Simulation summary

Task: estimate the DFT-r2SCAN result for vacancy-mediated migration of Ag in cubic NiSi2 [Fm-3m] (starting from Ag on Ni's site and a vacancy of Ni, whose lowest pair has Ag moved to Si's site).
Answer: Bader charge of Ag in the lowest-energy configuration -0.17 e, local magnetic moment on Ag in the most stable configuration 0 μB, defect relaxation volume in the ground state 6.0 Å3, shortest Ag–Si interatomic distance in the most stable configuration 2.52 Å and shortest Ag–Ni interatomic distance in the most stable configuration 2.58 Å

Q: What does DFT-r2SCAN give for Ag migration by the vacancy mechanism in ScAl [Pm-3m] (on Sc's site, paired with a vacancy of Sc)?
A: The Bader charge of Ag in the lowest-energy configuration is -1.24 e, the local magnetic moment on Ag in the most stable configuration is 0 μB, the defect relaxation volume in the ground state is -15.3 Å3, the shortest Ag–Al interatomic distance in the most stable configuration is 2.77 Å and the shortest Ag–Sc interatomic distance in the most stable configuration is 3.28 Å.

Q: What does DFT-r2SCAN give for one excess Ag atom in orthorhombic TiSi [Pnma] (having taken the site of one Si, which it pushed off)?
A: The Ag Bader charge is -1.10 e, the local magnetic moment on Ag is 0 μB, the V_rel is 24.8 Å3, the shortest Ag-Si interatomic distance is 2.30 Å and the shortest Ag-Ti interatomic distance is 2.66 Å.

Task: estimate the DFT-r2SCAN result for interstitial Ag in Ti3SiC2 [P63/mmc].
Answer: Ag Bader charge -1.04 e, local magnetic moment on Ag 0 μB, V_rel 17.1 Å3, shortest Ag-Si interatomic distance 2.38 Å and shortest Ag-Ti interatomic distance 2.76 Å

Task: estimate the r2SCAN on r2SCAN+rVV10 geometries result for a surface Ag atom (bonded to 9 Ag, and to Ti of the adsorbate; level with the adsorbate-free surface's top heavy atom; one of 2 alike) beside the adsorbed product of the step TiCl4 → TiCl3* + Cl* on pristine Ag(111) (coverage 0.87 per nm²) (remark: the product may have lower forms).
Answer: initial-state Bader charge of Ag (no core hole) 0.02 e, atoms-in-molecules (AIM) charge on Ag with the core vacancy present and its charge counted 0.44 e and range of initial-state Ag 3d5/2 core-level shifts among like atoms (max − min) 0.08 eV

Q: What does DFT-r2SCAN give for vacancy-mediated migration of Ag in cubic NbC [Fm-3m] (on C's site, paired with a vacancy of C)?
A: The QB(Ag, TS) from Bader charge analysis is -0.57 e, the transition-state silver magnetic moment is 0 μB, the V_rel (saddle point) is 18.7 Å3, the nearest silver-carbon distance at the transition state is 2.16 Å and the nearest silver-niobium distance at the transition state is 2.49 Å.

Q: What does DFT-r2SCAN give for interstitially incorporated Ag in amorphous La2Si2O7 (charge +1, mean over cells' lowest sites) (remark: a learned potential made the glass)?
A: The net Bader charge of Ag is 0.58 e and the net magnetic moment (spin) is 0.0 μB.

Q: What does DFT-r2SCAN give for interstitially incorporated Ag in amorphous Si4O5N2 (charge 0, mean over cells) (remark: a learned potential made the glass; charge or spin leaves the guest in some cells)?
A: The Bader charge on the silver (Ag) atom before migration is 0.49 e, the net magnetic moment (spin) before the hop is 1 μB, the distance from Ag to its nearest atom at the start of migration is 2.16 Å and the glass strain energy at the initial minimum of the migration path is 2.55 eV.